DFT results

Compound, Case, Method, Remark, "r_min(Au–O), charge state q = +5 [Å]", "r_min(Au–O), charge state q = +3 [Å]", "r_min(Au–O), charge state q = +1 [Å]"
ζ-Nb₂O₅, Au interstitial defect (Auᵢ), DD-RSH-CAM, this charge state isn't settled, 1.92, 1.96, 2.03